DFT results

amorphous Zr43Ti38Nb19 oxide | r²SCAN+rVV10 (remark: a learned potential made the glass) | density: 4.761 g/cm³ | Young's modulus: 120 GPa | mean coordination of the cations: 6.02 | mean bond length: 2.034 Å | formation energy: -3.36 eV/atom
In$_{26.3}$Sn$_{8.3}$Zn$_{4.7}$O$_{60.7}$ glass | r²SCAN+rVV10 (remark: a learned potential made the glass) | density: 6.747 g/cm³ | Young's modulus: 116 GPa | mean coordination of the cations: 5.58 | mean bond length: 2.129 Å | formation energy: -1.75 eV/atom
GeTeS glass (atomic ratio Ge:Te:S = 44:24:32) | r²SCAN+rVV10 (remark: a learned potential made the glass) | density: 4.397 g/cm³ | Young's modulus: 26.7 GPa | mean coordination: 2.85 | mean bond length: 2.472 Å | formation energy: -0.0958 eV/atom
amorphous Si80P20 oxide | r²SCAN+rVV10 (remark: a learned potential made the glass) | density: 2.299 g/cm³ | Young's modulus: 60.2 GPa | mean coordination of the cations: 4.03 | mean bond length: 1.606 Å | formation energy: -2.80 eV/atom
glassy Ta–Ti–W–O (13.3 at.% Ta, 9 at.% Ti, 6.6 at.% W and 71.1 at.% O) | r²SCAN+rVV10 (remark: a learned potential made the glass) | density: 6.065 g/cm³ | Young's modulus: 69.8 GPa | mean coordination of the cations: 5.33 | mean bond length: 1.915 Å | formation energy: -2.86 eV/atom
GeAsSeS glass (atomic ratio Ge:As:Se:S = 15:11:55:19) | r²SCAN+rVV10 (remark: a learned potential made the glass) | density: 3.836 g/cm³ | Young's modulus: 13.1 GPa | mean coordination: 2.41 | mean bond length: 2.342 Å | formation energy: -0.0998 eV/atom
amorphous Mo50Ni50 | r2SCAN (remark: a learned potential made the glass) | density: 9.732 g/cm³ | mean coordination: 12.4 | mean bond length: 2.663 Å | formation energy: 0.161 eV/atom
glassy Sn–Hf–In–Ga–O (18.4 at.% Sn, 8 at.% Hf, 5.9 at.% In, 2.4 at.% Ga and 65.3 at.% O) | r²SCAN+rVV10 (remark: a learned potential made the glass) | density: 7.198 g/cm³ | Young's modulus: 129 GPa | mean coordination of the cations: 5.91 | mean bond length: 2.082 Å | formation energy: -2.22 eV/atom
Zr$_{21.4}$Lu$_{7.1}$Y$_{3.9}$La$_{3.2}$O$_{64.3}$ glass | r²SCAN+rVV10 (remark: a learned potential made the glass) | density: 6.258 g/cm³ | Young's modulus: 123 GPa | mean coordination of the cations: 6.40 | mean bond length: 2.204 Å | formation energy: -3.72 eV/atom
SnGeSiTe glass (atomic ratio Sn:Ge:Si:Te = 15:19:16:50) | r²SCAN+rVV10 (remark: a learned potential made the glass) | density: 5.238 g/cm³ | Young's modulus: 28.2 GPa | mean coordination: 2.97 | mean bond length: 2.708 Å | formation energy: -0.0130 eV/atom
In$_{20.2}$Hf$_{8.4}$Sn$_{8.1}$O$_{63.3}$ glass | r²SCAN+rVV10 (remark: a learned potential made the glass) | density: 7.387 g/cm³ | Young's modulus: 114 GPa | mean coordination of the cations: 5.84 | mean bond length: 2.123 Å | formation energy: -2.25 eV/atom
In$_{22.8}$W$_{6.3}$Ge$_{3.9}$Si$_{2.1}$O$_{65}$ glass | r²SCAN+rVV10 (remark: a learned potential made the glass) | density: 6.300 g/cm³ | Young's modulus: 76.1 GPa | mean coordination of the cations: 5.28 | mean bond length: 2.035 Å | formation energy: -1.97 eV/atom